{"compound": "gaseous [Al(NMe2)3]2", "system": "name: tris(dimethylamido)aluminium dimer", "method": "binary-encounter-Bethe (BEB) theory on G0W0 levels//ωB97X-D3(BJ)", "remark": "this method missed its lab check", "σ_max (total electron-impact ionization) [Å²]": 58.7}
{"compound": "gaseous TeCl(OEt)", "system": "name: chloro(ethoxo)tellurium", "method": "binary-encounter-Bethe (BEB) theory on Hartree-Fock orbitals with an ωB97M-V threshold", "remark": "this method missed its lab check", "σ_max (total electron-impact ionization) [Å²]": 14.3}
{"compound": "gaseous ScCl3(thf)", "system": "name: trichloro(tetrahydrofuran)scandium", "method": "binary-encounter-Bethe (BEB) theory on Hartree-Fock orbitals with an ωB97M-V threshold", "remark": "not checked against measurements", "σ_max (total electron-impact ionization) [Å²]": 22.6, "peak position of the electron-impact ionization cross section [eV]": 76}
{"compound": "gaseous AlMe2(NH3)", "system": "name: amminedimethylaluminium", "method": "binary-encounter-Bethe (BEB) theory on Hartree-Fock orbitals with an ωB97M-V threshold", "remark": "this method missed its lab check", "σ_max (total electron-impact ionization) [Å²]": 13.3}